First-principles data

VZr2Se3S3 (P1) by rVV10 => energy of mixing ΔE_mix (reference states: VZr2S6 and VZr2Se6, both in space group P-31m) 0.379 meV atom⁻¹, ν_VRH 0.255